Computed values

With PBE, we obtain for O-site P (P_O) (site 4 of 4) in MgZnW2O8 (P2, No. 3) (substitution level 1/16) (remark: doubtful) a largest local spin magnetic moment μ_spin of 0.250 Bohr magnetons.

Calculations on NiClI (R3m, No. 160) with MS2 yield a largest local spin magnetic moment μ_spin of 1.512 Bohr magnetons.

Calculations on a nanosheet of MnZnBr4 (P2/m, No. 10) (2L) with rev-vdW-DF2 yield a largest local spin magnetic moment μ_spin of 4.387 Bohr magnetons.

Calculations on CsRbMnHgF6 (F-43m) with PBEsol+U yield a largest local spin magnetic moment μ_spin of 4.631 Bohr magnetons.